Simulation summary

* Hf6CN5 (No. 12), +1.6% uniaxial strain along [100], other dimensions held: PET-OMAD-S (machine-learned potential) energy difference ΔE with respect to the unstrained lattice 4.783 meV per atom, uniaxial stress σ (positive in tension) 7.999 GPa
* GeBi2Sb2Te7 (No. 164), +3% uniaxial strain along [11-20], other dimensions held: DFT (LDA) energy difference ΔE with respect to the unstrained lattice 7.400 meV per atom, uniaxial stress σ (positive in tension) 2.451 GPa
* rock-salt silver chloride (No. 225), +2.4% biaxial strain in the (111) plane: DFT-r2SCAN energy difference ΔE with respect to the unstrained lattice 1.860 meV per atom, average in-plane stress (tensile positive) 0.661 GPa
* PbSiC2 (No. 156), -3% biaxial strain in the (0001) plane: PET-OMat-S (machine-learned potential) energy difference ΔE with respect to the unstrained lattice 24.71 meV per atom, average in-plane stress (tensile positive) -9.666 GPa